Simulation summary

RuCo2PtAl4 (C2/m), Ni substituting for Co, 1 in 8 by r²SCAN => density of states within about 0.4 eV of the Fermi energy 0.329 states/eV per atom